compound; case; theory; remark; reaction energy of the ligand's uptake [eV]
amorphous Al2O3 with 7.2×10¹⁴ F atoms/cm²; reaction Al* + F* + SiI4(g) → AlI* + SiFI3(g) at a top Al atom (originally bonded to 2 O and 2 F), 1.11 nm² cell; RPBE//r2SCAN+rVV10; "not checked against measurements; one patch of a glass that a learned potential made; the surface is metastable, as it has a lower form"; -0.02
defective α-AlF3(01-12) surface with one AlF3 added as an ad-unit; reaction Al* + F* + H(Me2amd)(g) → Al(Me2amd)* + HF(g) (Me2amd = N,N'-dimethylacetamidinate) at the added Al atom (originally bonded to 5 F), 1.92 nm² cell; ωB97M-V//r2SCAN+rVV10; "not checked against measurements; a state may be metastable"; -0.06
amorphous HfO2 with 6.7×10¹⁴ F atoms/cm²; reaction Hf(NH3)* + NH3(g) → Hf(NH3)2* at a top Hf atom (originally bonded to 5 F and 1 O), 1.19 nm² cell; r2SCAN+rVV10; "not checked against measurements; a state may be metastable; one patch of a glass that a learned potential made; the surface is metastable, as it has a lower form"; -0.67